DFT results

crystal; space group; system; method; remark; result
Zr5Ga2C3 (0001); R-3m, #166; -; RPBE; -; adsorption energy of H by RPBE -1.199 eV
Nb3Mo; P4/mmm; slab: large; RPBE; -; "adsorption energy of H by RPBE -0.79 eV; adsorption energy of S by RPBE -2.97 eV; adsorption energy of H less that of S by RPBE 2.19 eV"
AcPdSi (10-12); P63/mmc, #194; -; RPBE; -; "adsorption energy of H by RPBE -0.308 eV; adsorption energy of CO by RPBE -0.90 eV; adsorption energy of H less that of CO by RPBE 0.59 eV"
NbMn2 (10-10); P63/mmc, #194; -; RPBE; -; "adsorption energy of H by RPBE -0.86 eV; adsorption energy of CH3 by RPBE 0.08 eV; adsorption energy of H less that of CH3 by RPBE -0.93 eV"
CrFe3As4 (101); Pm, #6; -; RPBE; -; adsorption energy of H by RPBE -0.20 eV
BaCu2Ge; Pmmn; (001) surface; RPBE; -; "adsorption energy of H by RPBE -0.48 eV; adsorption energy of S by RPBE -2.26 eV; adsorption energy of H less that of S by RPBE 1.78 eV"
Li4Pd3Ga (0001); R3m, #160; slab: large; RPBE; -; "adsorption energy of H by RPBE -0.32 eV; adsorption energy of S by RPBE -1.772 eV; adsorption energy of H less that of S by RPBE 1.45 eV"
K2Pd2Ge (0001); R-3m, #166; -; RPBE; -; adsorption energy of H by RPBE -0.09 eV
Th2Ge (110); I4/mcm, #140; -; RPBE; -; "adsorption energy of H by RPBE -0.63 eV; adsorption energy of OH by RPBE -1.95 eV; adsorption energy of H less that of OH by RPBE 1.33 eV"
La2RhSi (0001); R3m, #160; -; RPBE; -; adsorption energy of H by RPBE -0.68 eV
niobium monoarsenide (103); I41md, #109; -; RPBE; -; adsorption energy of H by RPBE -0.81 eV
GaNb4Se8; F-43m; (100) surface; RPBE; -; adsorption energy of H by RPBE 0.38 eV
Co19Si8B4 (111); C2, #5; -; RPBE; -; "adsorption energy of H by RPBE -0.47 eV; adsorption energy of S by RPBE -1.94 eV; adsorption energy of H less that of S by RPBE 1.47 eV"
Mn3Pt5; Cmmm; (221) surface; RPBE; -; "adsorption energy of H by RPBE -0.40 eV; adsorption energy of CH3 by RPBE 0.72 eV; adsorption energy of H less that of CH3 by RPBE -1.12 eV"
BaMo3Te3 (10-10); P63/m, #176; -; RPBE; -; "adsorption energy of H by RPBE -0.23 eV; adsorption energy of OH by RPBE -1.669 eV; adsorption energy of H less that of OH by RPBE 1.44 eV"
Cu2SiTe2Se (100); Imm2, #44; -; RPBE; relaxed again to a volume 8% larger than its try's; "adsorption energy of H by RPBE -0.27 eV; adsorption energy of OOH by RPBE 2.804 eV; adsorption energy of H less that of OOH by RPBE -3.07 eV"